Calculated properties

- hydroxyl-covered hexagonal La2O3(0001) (OH coverage 10.0 nm⁻²), reaction aniline → NHPh* + H* (by N-H scission), supercell area 1.20 nm², p_gas = 10 Pa: transition-state theory on ωB97M-V//r2SCAN+rVV10 (remark: r2SCAN+rVV10 missed its lab check on sticking probabilities; includes a rearrangement of the surface; the product can fall back, so it assumes a further step that takes 1 s; the product is barely a minimum; the slab has a lower form; the surface has many forms, and lower ones may exist; with estimated vibrations) log10 of the site-normalised net rate (s⁻¹) at 150 °C, parallel reactions not considered -6.3, log10 of the site-normalised net rate (s⁻¹) at 250 °C, parallel reactions not considered -7.7, log10 of the site-normalised net rate (s⁻¹) at 350 °C, parallel reactions not considered -8.8, log10 of the site-normalised net rate (s⁻¹) at 450 °C, parallel reactions not considered -9.5
- amorphous SiO2 with 4.1 OH per nm², reaction O-[C4H12NSi]* + HfCpCl3 → O-Hf(C5H5)Cl2* + [C4H12NSi]Cl (HfCpCl3 = trichloro(cyclopentadienyl)hafnium) at a full inhibitor layer of bis(dimethylamino)dimethylsilane (bound by SiMe2(NMe2)2 + H* → SiC4H12N* + C2H7N; 2.1 per nm²), 1.45 nm² cell, gas at 10 Pa: transition-state theory on rev-vdW-DF2//r2SCAN+rVV10 (remark: not checked against measurements; one patch of a glass that a learned potential made; the slab has a lower form; with estimated vibrations) log10 of the site-normalised net rate (s⁻¹) at 150 °C, parallel reactions not considered -23.7, log10 of the site-normalised net rate (s⁻¹) at 250 °C, parallel reactions not considered -19.7, log10 of the site-normalised net rate (s⁻¹) at 350 °C, parallel reactions not considered -16.9
- amorphous HfO2 with 6.7 OH/nm², reaction O-H* + Hf(NMe2)4 → O-Hf(NMe2)3* + HNMe2 (Hf(NMe2)4 = tetrakis(dimethylamido)hafnium) at a full inhibitor layer of trimethoxy(phenyl)silane (bound by SiPh(OMe)3 + H* → SiC8H11O2* + CH4O; 2.5 per nm²), less one molecule per cell,, supercell area 1.19 nm², p_gas = 10 Pa: transition-state theory on rev-vdW-DF2//r2SCAN+rVV10 (remark: not checked against measurements; a higher saddle may lie on the way; a surface atom is drawn up, over an unknown barrier; an unconfirmed saddle; one patch of a glass that a learned potential made; the reference layer relaxed to a lower form; with estimated vibrations) log10 of the site-normalised net rate (s⁻¹) at 150 °C, parallel reactions not considered -7.3, log10 of the site-normalised net rate (s⁻¹) at 250 °C, parallel reactions not considered -6.8, log10 of the site-normalised net rate (s⁻¹) at 350 °C, parallel reactions not considered -6.5
- bare W(110), reaction aniline → C6H6N* + H* (by C-H scission), 1.13 nm² cell, gas at 10 Pa: transition-state theory on rev-vdW-DF2//r2SCAN+rVV10 (remark: this method missed its lab check on sticking probabilities; assumes that the H is carried off; with estimated vibrations) log10 of the site-normalised net rate (s⁻¹) at 150 °C, parallel reactions not considered 4.3, log10 of the site-normalised net rate (s⁻¹) at 250 °C, parallel reactions not considered 4.4, log10 of the site-normalised net rate (s⁻¹) at 350 °C, parallel reactions not considered 4.3, log10 of the site-normalised net rate (s⁻¹) at 450 °C, parallel reactions not considered 4.3
- amorphous Si3N4 with 4.3 NH2 and 4.3 NH per nm², reaction MoF6 → MoF5* + F* at a full inhibitor layer of acetic acid (bound by AcOH + NH2* → C2H3O2* + NH3; 4.3 per nm²), less one molecule per cell,, 1.16 nm² cell, gas at 10 Pa: transition-state theory on HSE06-D3(BJ)//r2SCAN+rVV10 (remark: not checked against measurements; its edge-sharing tetrahedra may be unusually reactive; one patch of a glass that a learned potential made; the product can fall back, so it assumes a further step that takes 1 s; the slab has a lower form; with estimated vibrations) log10 of the site-normalised net rate (s⁻¹) at 250 °C, parallel reactions not considered -2.7, log10 of the site-normalised net rate (s⁻¹) at 400 °C, parallel reactions not considered -5.2, log10 of the site-normalised net rate (s⁻¹) at 550 °C, parallel reactions not considered -6.7
- H-terminated Si(100)-(2×1), one H per surface dimer atom, reaction PCl3 → PCl2* + Cl*, supercell area 1.18 nm², p_gas = 10 Pa: transition-state theory on rev-vdW-DF2//r2SCAN+rVV10 (remark: this method missed its lab check on sticking probabilities; with estimated vibrations) log10 of the site-normalised net rate (s⁻¹) at 150 °C, parallel reactions not considered -14.7, log10 of the site-normalised net rate (s⁻¹) at 250 °C, parallel reactions not considered -11.9, log10 of the site-normalised net rate (s⁻¹) at 350 °C, parallel reactions not considered -10.0, log10 of the site-normalised net rate (s⁻¹) at 450 °C, parallel reactions not considered -8.6
- amorphous Al2O3 with 7.2 OH/nm², reaction [C5H7O2]* + Mo(cht)(CO)3 → [C5H7O2]Mo(cht)(CO)2* + CO (Mo(cht)(CO)3 = tricarbonyl(cycloheptatriene)molybdenum) at a full inhibitor layer of acetylacetone (enol) (bound by Hacac + OH* → C5H7O2* + H2O; 3.6 per nm²), supercell area 1.11 nm², p_gas = 10 Pa: transition-state theory on optB88-vdW//r2SCAN+rVV10 (remark: not checked against measurements; an unconfirmed saddle; one patch of a glass that a learned potential made; the separated products may be too high; the slab has a lower form; with estimated vibrations) log10 of the site-normalised net rate (s⁻¹) at 150 °C, parallel reactions not considered -13.3, log10 of the site-normalised net rate (s⁻¹) at 250 °C, parallel reactions not considered -10.7, log10 of the site-normalised net rate (s⁻¹) at 350 °C, parallel reactions not considered -9.0
- bare molybdenum(110), reaction imidazole → C3H3N2* + H* (by C-H scission), supercell area 1.12 nm², p_gas = 10 Pa: transition-state theory on optB88-vdW//r2SCAN+rVV10 (remark: r2SCAN+rVV10 missed its lab check on sticking probabilities; an upper limit; no saddle was found) log10 of the site-normalised net rate (s⁻¹) at 150 °C, parallel reactions not considered 4.5, log10 of the site-normalised net rate (s⁻¹) at 250 °C, parallel reactions not considered 4.4, log10 of the site-normalised net rate (s⁻¹) at 350 °C, parallel reactions not considered 4.4, log10 of the site-normalised net rate (s⁻¹) at 450 °C, parallel reactions not considered 4.4